Computed values

## ZrAlSb (zirconium aluminum antimonide) (P4/nmm)
r2SCAN meta-GGA results
density: 6.01 g cm⁻³
signed distance to the hull of all other phases (positive above): 176 meV per atom
E_coh: 4.39 eV per atom
electronic density of states at the Fermi level N(E_F): 0.59 per eV per atom